Within RPBE, pseudomorphic Pd/Ta(100) (remark: the same calculation in r2SCAN+rVV10 missed its lab check on wetting) is found to have a binding energy per atom of the first monolayer against free atoms (positive if bound) of 4.56 eV and an energy per atom to bury the first monolayer under the substrate's top layer of 1.79 eV. pseudomorphic Nb/Ir(111) was studied in PBEsol (remark: the same calculation in r2SCAN+rVV10 missed its lab check on wetting; the program warned about an electronic state), where its binding energy per atom of the first monolayer against free atoms (positive if bound) equals 7.87 eV. a coherently strained Ni film on fcc-Co(111) was studied in rev-vdW-DF2 (remark: the same calculation in r2SCAN+rVV10 missed its lab check on wetting; the program warned about an electronic state), where its binding energy per atom of the first monolayer against free atoms (positive if bound) equals 4.99 eV. pseudomorphic V on Ta(110) was studied in PBEsol (remark: the same calculation in r2SCAN+rVV10 missed its lab check on wetting; the program warned about an electronic state), where its binding energy per atom of the first monolayer against free atoms (positive if bound) equals 5.72 eV. Within rev-vdW-DF2, pseudomorphic Nb on single-layer MoS$_{2}$ (remark: the same calculation in r2SCAN+rVV10 missed its lab check on wetting; the program warned about an electronic state) is found to have a binding energy per atom of the first monolayer against free atoms (positive if bound) of 5.74 eV. Within PBEsol, a pseudomorphically strained Nb thin film on an adsorbate-free TaC(100) substrate (remark: the same calculation in r2SCAN+rVV10 missed its lab check on wetting; the program warned about an electronic state) is found to have a binding energy per atom of the first monolayer against free atoms (positive if bound) of 7.19 eV. pseudomorphic Co on Ir(111) was studied in r2SCAN+rVV10 (remark: this method missed its lab check on wetting), where its binding energy per atom of the first monolayer against free atoms (positive if bound) equals 4.84 eV and its energy per atom to bury the first monolayer under the substrate's top layer equals -0.21 eV. Within rev-vdW-DF2, pseudomorphic Nb/Pt(111) (remark: the same calculation in r2SCAN+rVV10 missed its lab check on wetting; the program warned about an electronic state) is found to have a binding energy per atom of the first monolayer against free atoms (positive if bound) of 7.48 eV. Within PBEsol, pseudomorphic V on Ni(111) (remark: the same calculation in r2SCAN+rVV10 missed its lab check on wetting; the program warned about an electronic state) is found to have a binding energy per atom of the first monolayer against free atoms (positive if bound) of 5.66 eV and an energy per atom to bury the first monolayer under the substrate's top layer of -0.56 eV. pseudomorphic Pd/Nb(100) was studied in r2SCAN+rVV10 (remark: this method missed its lab check on wetting), where its binding energy per atom of the first monolayer against free atoms (positive if bound) equals 5.60 eV and its energy per atom to bury the first monolayer under the substrate's top layer equals 1.30 eV. Within r2SCAN+rVV10, pseudomorphic Co on Ag(110) (remark: this method missed its lab check on wetting) is found to have a binding energy per atom of the first monolayer against free atoms (positive if bound) of 3.61 eV and an energy per atom to bury the first monolayer under the substrate's top layer of -0.15 eV. Within PBEsol, a coherently strained V film on fcc-Co(110) (remark: the same calculation in r2SCAN+rVV10 missed its lab check on wetting; the program warned about an electronic state) is found to have a binding energy per atom of the first monolayer against free atoms (positive if bound) of 6.04 eV and an energy per atom to bury the first monolayer under the substrate's top layer of -0.07 eV.